First-principles data

[r²SCAN] BaAgSb (I41md): computed electronic band gap = 0.4 eV
[PBEsol] Sr4SbTe2Cl (I4/mmm), (100)-oriented surface, 13.0 Å film: ionization energy = 3.8 eV